Calculated properties

Formula; Symmetry; System; Functional; Remark; Result
Ir; Fm-3m; free-standing 0.96 nm thick (100) film, 5 atomic layers, 300 K, current along [001]; RPBE on rescaled r2SCAN geometries; not checked against measurements; "ballistic conductance per width (Fermi level shifted by -0.2 eV) 21.4 G₀/nm; ballistic conductance per width (Fermi level shifted by -0.1 eV) 21.4 G₀/nm; ballistic conductance per width (Fermi level shifted by +0.1 eV) 21.7 G₀/nm; ballistic conductance per width (Fermi level shifted by +0.2 eV) 22.8 G₀/nm"
gas-phase reaction SiI3OCH3 → SiI2OCH3 + I; -; -; ωB97M(2)//PBE0-D3(BJ); -; reaction enthalpy at 298 K 297.2 kJ/mol
wz-AlN:Zn,V with 25% Zn and 12.5% V as percentages of all cation sites; -; zero pressure, single Al30Zn12V6N48 SQS realization, uniform (no nucleation or domain walls) switching through the layered hexagonal structure; HSE06 on r2SCAN+rVV10 geometries; -; computed band gap (at the transition state) 1.02 eV
a free-standing (110) film of 8 cation layers cut from polar orthorhombic (Pca21) HfO2; -; polar axis c, with 2 × (O replaced by 2 F) on each face per 36 Å² cell; r2SCAN+rVV10; not checked against measurements; "mean bond length of F bound to 1 cation (at the surface) 1.89 Å; mean Bader charge of F bound to 1 cation (at the surface) -0.66 e; mean bond length of F bound to 2 cations (at the surface) 2.13 Å; mean Bader charge of F bound to 2 cations (at the surface) -0.75 e; mean bond length of F bound to 3 cations (at the surface) 2.26 Å; mean Bader charge of F bound to 3 cations (at the surface) -0.77 e"
amorphous Al2O3 film with TiN(001) top and bottom electrodes and 5.2 × 10¹⁴ cm⁻² of extra oxygen; -; "Al atom (bonded to 4 O at 1.78 to 1.80 Å; 3.2 Å into the amorphous Al2O3 from the electrode's outer plane) in a stack"; LAK ΔSCF on r2SCAN geometries; "atoms' shifts narrowly missed their lab check; one small model of the interface; the stack has a lower, rebuilt form; the shift's zero is unsure by a few tenths of an eV; the frozen core made Al's shifts 12% off in test molecules"; core-level Al 2p binding-energy shift (relative to the mean line 3 to 5.5 Å from the metal in the amorphous Al2O3) -0.30 eV
Ta(CH3)2(NH3)Cl2* dissociation into Ta(CH3)(NH3)Cl2* + CH3* on the nitrogen-terminated (10-11) surface of ε-TaN; -; -; r2SCAN+rVV10//rev-vdW-DF2; the same calculation in rev-vdW-DF2 missed its lab check; activation barrier from the adsorbed reactant 0.56 eV
the gas-phase dissociative ionization e⁻ + Si(O)HMe → Si(O)Me⁺ + H + 2 e⁻; -; -; r2SCAN-D4//ωB97X-D3(BJ); not checked against measurements; thermochemical threshold energy at 0 K 11.67 eV
S substituting for Cu at the metastable form of the coincidence interface of Al-terminated θ-CuAl2(001) with N-terminated WC-type TaN(0001); -; 1.08 nm² of interface per solute atom, surface cell ratio 3:15, relative rotation 15°, residual TaN strain 0.1% / -3.7%; DFT-r2SCAN; "this method missed its lab check; an idealized interface, with no sites tried inside the TaN; the clean interface may be only metastable; a lower structure may exist; the fracture surfaces are metastable; a lower, rearranged form isn't counted; the conductor would break within itself first"; "Rice-Wang change in the work of separation per solute atom (negative if embrittling) (solute on the CuAl2 fracture surface) -0.95 eV; change in the work of separation per area (solute on the CuAl2 fracture surface) -0.14 J/m²"
P impurity at the (11-21) symmetric tilt boundary with [1-100] tilt axis in hexagonal close-packed Ru; -; on an Ru site in the boundary plane, one solute per 0.84 nm²; DFT-r2SCAN; this method missed its lab check; segregation energy from a substitutional site in bulk Ru (negative if bound) -1.04 eV
InGaZnO4; P2/m; N on O's site, with its cations ordered, on the O site with 2 Ga + 2 Zn neighbours at a mean 2.03 Å, net spin 2 μB at charge +1 and 1 μB at charge 0, in a metastable form at charge +1; HISS + one-dimensional multiphonon theory with HSE06 coupling; "one charge is never the lowest (negative U); near or past the s-wave limit, so it only shows fast capture; such values missed their lab check badly, and real capture can be far faster"; direct multiphonon capture cross-section at 300 K (hole capture at charge 0) 2e-14 cm²
free-standing (010) slab of monoclinic (P21/c) ZrO2 with 5 cation layers; -; clean slab; r2SCAN+rVV10; "not checked against measurements; it may have no barrier to the lower form; only metastable"; "surface energy (mean of both faces) 1.96 J/m2; energy relative to the bulk monoclinic (P21/c) phase 656.4 meV per cation; energy above the lowest structure found for this film 118 meV per cation; magnitude of the difference between its faces' vacuum levels 0.16 eV"
interstitial hydrogen at the Σ3 (111)[1-10] symmetric tilt GB in RhAl (CsCl structure type); -; Γ = 1/0.61 atoms/nm²; DFT-PBEsol; not checked against measurements; segregation energy from an interstitial site in bulk RhAl (negative if bound) (most stable site) -0.96 eV
WS2 monolayer on a polar single-layer CuBiP2S6 substrate; -; 2×2 WS2 on the Cu side of a 1×1 polar layer strained to match, P toward WS2; optB86b-vdW; not checked against measurements; "valence band edge of WS2 relative to the vacuum below the polar layer -6.094 eV; conduction band offset (WS2's edge minus the polar layer's) 0.142 eV; conduction band edge of WS2 relative to the vacuum below the polar layer -4.223 eV"
interstitial B at the Σ3 (112)[1-10] symmetric tilt grain boundary in fluorite CoSi2; -; Γ = 1/1.04 atoms/nm²; DFT-r2SCAN; "not checked against measurements; the fracture surfaces are metastable"; "Rice-Wang change in the work of separation per solute atom (negative if embrittling) (solute at its most stable site on either fracture surface) -0.58 eV; change in the work of separation per area (solute at its most stable site on either fracture surface) -0.09 J/m²; free-surface segregation energy from an interstitial site in bulk CoSi2 (negative if bound) (solute at its most stable site on either fracture surface) -2.08 eV"
AlN; -; complex of oxygen replacing nitrogen and a missing nitrogen atom, charge +1, spin 1/2, about Cs symmetry, nucleus: Al with 2 N at 1.88 Å and 1 O at 1.99 Å, with the most spin; r2SCAN on HSE06 geometries; the isotropic part lacks core polarization; "isotropic ²⁷Al hyperfine coupling a 417 MHz; axial ²⁷Al hyperfine coupling b (A∥ = a + 2b) 21.1 MHz"
gas-phase dissociative electron attachment e⁻ + GeHMe2 → GeHMe⁻ + CH3; -; -; B2GP-PLYP-D3(BJ)//ωB97X-D3(BJ); not checked against measurements; thermochemical threshold energy at 0 K 1.39 eV